Simulation summary

amorphous HfO2 surface with 6.7 OH groups per nm² after chemisorption of Mo(CO)6 as Mo(CO)5* with elimination of CO, reaction Mo(CO)5* + H2 → Mo(CO)4(H2)* + CO, 1.19 nm² cell, gas at 10 Pa by transition-state theory on HSE06-D3(BJ)//r2SCAN+rVV10 (remark: not checked against measurements; one patch of a glass that a learned potential made; the ligand could probably leave far faster unaided) → log10 of the net rate per site in s⁻¹ at 150 °C, ignoring competing reactions -6.2, log10 of the net rate per site in s⁻¹ at 250 °C, ignoring competing reactions -3.8, log10 of the net rate per site in s⁻¹ at 350 °C, ignoring competing reactions -2.2, log10 of the net rate per site in s⁻¹ at 450 °C, ignoring competing reactions -1.0
bare tungsten(110), reaction C4H9S* → C4H9* + S* at a full inhibitor layer of butanethiol (bound by BuSH → C4H9S* + ½ H2; 6.1 per nm²), 1.48 nm² cell by transition-state theory on optB88-vdW//r2SCAN+rVV10 (remark: r2SCAN+rVV10 missed its lab check on layers' densities and losses; the loss may only thin the layer; the product can fall back, so it assumes a further step that takes 1 s; the products may lie far above their lowest places; with estimated vibrations) → log10 of the net rate per site in s⁻¹ at 150 °C, ignoring competing reactions 3.3, log10 of the net rate per site in s⁻¹ at 250 °C, ignoring competing reactions 2.6, log10 of the net rate per site in s⁻¹ at 350 °C, ignoring competing reactions 2.1, log10 of the net rate per site in s⁻¹ at 450 °C, ignoring competing reactions 1.7